DFT results

- RaRh2P4 in I4/mmm, (211) surface: r²SCAN work function 3.78 eV
- Tc2Si (001) in No. 139: r²SCAN work function 4.92 eV
- MgAl2Ge2 in P-3m1, (01-13) surface: r²SCAN work function 4.38 eV
- SrAl3 (0001) in No. 194: r²SCAN work function 2.40 eV
- Mg2TiRu2 (001) in No. 139: r²SCAN work function 3.28 eV
- Ti8P9 in C2/m, (13-3) surface: r²SCAN work function 4.33 eV
- Cu2TeSe2 in C2, (001) surface: r²SCAN+rVV10 work function 5.11 eV
- NiSn (510) in No. 12, no spin: r²SCAN work function 4.54 eV
- HfIrGa5 (102) in No. 123: r²SCAN work function 4.31 eV
- YGeS (102) in No. 129: r²SCAN+rVV10 work function 4.44 eV
- Ni6Ge2B in P-62m, (10-11) surface, no spin: r²SCAN work function 4.68 eV
- FeRh3Zn2 (11-20) in No. 164: r²SCAN work function 4.77 eV
- TiCuGe (210) in No. 62: r²SCAN work function 4.56 eV
- Zr3As (211) in No. 86: r²SCAN work function 3.81 eV
- Ti6Ru7Al in R-3, (10-11) surface: r²SCAN work function 4.05 eV
- SrGa4 (001) in No. 139: r²SCAN work function 2.99 eV
- Ni5As4S2 (0001) in No. 164, no spin: r²SCAN work function 5.88 eV
- LiAuAl2 (110) in No. 225: r²SCAN work function 3.36 eV
- MgHf2N3 (101) in No. 62: r²SCAN work function 2.20 eV
- Pd4Pt4Bi in I4/mmm, (411) surface: r²SCAN work function 5.01 eV
- Y2RuIr (103) in No. 123: r²SCAN work function 3.52 eV
- La2Ta2C3 in C2/m, (001) surface: r²SCAN work function 2.25 eV
- AcNi2B2 in I4/mmm, (001) surface, no spin: PBEsol work function 2.12 eV
- Au5Bi2Sb4 (13-4) in No. 15: r²SCAN+D4 work function 4.59 eV